Calculated properties

[PBEsol] RbAgBr3 in I4/m, neutral Ag vacancy (site 2 of 2), 30-atom cell: mean density of states in a window of roughly ±0.4 eV centred on EF = 0.360 states/eV per atom
[MACE-MPA-0+D3(BJ) (machine-learned potential)] rhombohedral Ca2SCl2 in #166, two-dimensional crystal, 2 layers: cleaving energy = 0.22 J/m²
[r²SCAN+SOC] cubic Ta7Ir in #200: mean density of states in a window of roughly ±0.4 eV centred on EF = 0.814 states/eV per atom
[PBEsol] Pd4CuIn in C2/m: volume per atom = 14.8 Å³/atom
[vdW-DF2] Ca3CuRhO6 in C2/c: calculated energy gap between occupied and unoccupied states = 0.000 eV
[Hartree-Fock] trigonal InMnGaF6 in #149, neutral Li in an interstitial position, 27-atom cell: total spin magnetic moment of the cell = 14 μ_B, largest local magnetic moment (spin contribution) = 4.577 μ_B
[HSE06] HfTiFe2Ir2Ga2 in P-4m2, In substituting for Ga (site 1 of 2), 1 in 8: calculated widest band gap in the vicinity of the Fermi level = 1.178 eV, calculated energy gap between occupied and unoccupied states = 1.178 eV
[PBEsol] tetragonal HfNi2Si2(100) surface in #129, 7.4 Å film: specific surface energy = 2.26 J/m²
[r2SCAN] Pb2O3, (001) slab, about 9 Å thick, with Si for the outermost Pb: ionization potential (IP) = 5.93 eV
[PBEsol] monoclinic SrPt2InSb(100) surface in #11, 9.4 Å film: calculated bandgap energy = 0.00 eV
[r2SCAN] tetragonal Fe2IrAl3(101) surface in #123, 11.0 Å film (remark: doubtful): WF = 4.10 eV
[rev-vdW-DF2] TaW2 in I4/mmm, neutral N interstitial, 27-atom cell, W-rich (remark: doubtful: it includes the strain energy of another functional's geometry): formation energy E_f = -1.39 eV
[HSEsol] Ba3CaRh2O9 in P-3m1, Al substituting for Rh, 1 in 4 (remark: doubtful: the cell isn't fully relaxed): mean density of states in a window of roughly ±0.4 eV centred on EF = 0.128 states/eV per atom, spin polarization around the Fermi energy = -66.12 %, total spin magnetic moment of the cell = 8 μ_B, largest local magnetic moment (spin contribution) = 1.376 μ_B
[r²SCAN+rVV10] rhombohedral CoCu(11-20) surface in #166, 3.7 Å film (remark: doubtful): spin polarization around the Fermi energy = -50.38 %
[HSE06] TlFeBr4 in Pnna, (001) surface, 10.1 Å film (remark: not the ground state): electron affinity χ = 4.78 eV
[r²SCAN+rVV10] trigonal Be3CdZn2Te6 in #156, Cl incorporated on the Te sublattice (site 2 of 6), 1 in 24 (remark: doubtful: the moment doesn't fit the electron count, so bands are partly filled on this k-mesh): total spin magnetic moment of the cell = 0.556 μ_B, largest local magnetic moment (spin contribution) = 0.055 μ_B
[PET-MAD-S 1.6+D3(BJ) (machine-learned potential)] monoclinic HfS3 in #11: volume per atom = 20.3 Å³/atom
[r2SCAN] tetragonal MnNi2Ga3 in #123: unit-cell edge length a = 2.819 angstrom, lattice parameter c = 9.540 angstrom, density = 8.356 g/cc, mean distance to the closest neighbouring atom = 2.520 angstrom, minimum nearest-neighbour distance = 2.478 angstrom
[HSE06+D3(BJ)] monoclinic Se2Cl in #12, P incorporated on the Se sublattice (3-fold site), 1 in 24: calculated widest band gap in the vicinity of the Fermi level = 1.231 eV, calculated energy gap between occupied and unoccupied states = 0.000 eV
[rev-vdW-DF2] hexagonal TaMoS4 in #187, neutral Ta antisite on the Mo site, 24-atom cell, from the pure elements: formation energy E_f = -0.54 eV
[MS-B86bl] tetragonal Cu3AsS4 in #121: mean density of states in a window of roughly ±0.4 eV centred on EF = 0.178 states/eV per atom
[r2SCAN] rhombohedral Ag4Cu3 in #160, neutral Cu self-interstitial, 28-atom cell: mean density of states in a window of roughly ±0.4 eV centred on EF = 0.272 states/eV per atom
[r2SCAN] monoclinic Sc5AsSe5(100) surface in #12, 17.1 Å film: specific surface energy = 1.31 J/m²
[MS1] monoclinic CoTeBr in #8, neutral Te monovacancy, 36-atom cell, from the pure elements (remark: doubtful: it includes the strain energy of another functional's geometry): formation energy E_f = 2.03 eV
[PBEsol] cubic SiC2N4 in #224: unit-cell edge length a = 6.669 angstrom
[PBEsol] tetragonal Sr4Ca3 in #139: volume per atom = 46.4 Å³/atom
[r2SCAN] TaV2 Laves phase in #227, Ti incorporated on the vanadium sublattice, 1 in 16: mean density of states in a window of roughly ±0.4 eV centred on EF = 1.374 states/eV per atom
[HSE06] tetragonal Ti3Nb2Ru5(110) surface in #123, 4.3 Å film: calculated bandgap energy = 0.00 eV
[PBEsol] Al in Fm-3m, (001) surface, 12.0 Å film: specific surface energy = 1.08 J/m² [measured: Al (fcc, Fm-3m): mean surface energy 1.169 J/m² (polycrystal, ultrasonic measurement)]
[OFR2] hexagonal VCu2(10-10) surface in #191, 10.7 Å film: WF = 5.06 eV
[PBEsol] cubic LaYAgAl in #216: mean density of states in a window of roughly ±0.4 eV centred on EF = 0.929 states/eV per atom
[PBEsol] monoclinic Ti2Fe3Pt4(001) surface in #12, 7.7 Å film: mean distance to the closest neighbouring atom = 2.591 angstrom, film thickness (nucleus to nucleus) = 6.542 angstrom, minimum nearest-neighbour distance = 2.553 angstrom